Simulation summary

| Crystal | Space group | Case | Functional | Remark | Result |
|---|---|---|---|---|---|
| TiNb2MoN4(11-20) surface | P-6m2 | film thickness 4.4 Å | r2SCAN | - | density of states within about 0.2 eV of the Fermi energy 0.464 states/eV per atom |
| ordered K0.5Rb0.5MnF3 | Fm-3m | - | PET-OMat-S+D3(BJ) (machine-learned potential) | not the ground state | polycrystalline shear modulus in the Voigt-Reuss-Hill approximation 30.04 GPa; VRH-averaged elastic modulus E 77.67 GPa; highest zone-center phonon frequency of the computed cell 490.9 cm^-1; mixing energy relative to RbMnF3 and KMnF3 in the Pm-3m structure 0.769 meV/atom; Poisson's ratio (Hill) 0.293; polycrystalline longitudinal sound velocity 5.234 km s⁻¹ |
| Te5Se(100) surface | P2 | film thickness 5.8 Å | PBEsol+D3(BJ) | - | valence band maximum below the vacuum level 5.2 eV |
| Fe2CoNi | P4/mmm | - | PBE | - | density of states within about 0.4 eV of the Fermi energy 1.098 states/eV per atom; spin polarisation of the electronic states near the Fermi level -71.17 %; second-order elastic constant C11 184.9 GPa; second-order elastic constant C12 202.6 GPa; second-order elastic constant C13 167.7 GPa; second-order elastic constant C33 205.9 GPa |
| Mg2ZnO3 | P-3m1 | neutral Zn vacancy, 24-atom cell | PBE | - | total magnetic moment per cell 2 Bohr magnetons; max. atomic spin moment ms 0.200 Bohr magnetons |
| Mg2Ag | I4/mmm | (001) surface, 10.1 Å film | WC | doubtful: it includes the strain energy of another functional's geometry | surface formation energy 0.8 J/m2 |
| Sb2SSeTe | R3m | - | PBE+D3(BJ) | without LO-TO splitting | highest phonon wavenumber at q = 0 (without LO–TO splitting) 232 cm^-1 |
| Ga6P5As | R3 | Si_Ga (site 3 of 4), 1 out of 12 | PW91 | doubtful: it includes the strain energy of another functional's geometry | energy of substitution 1.4 eV |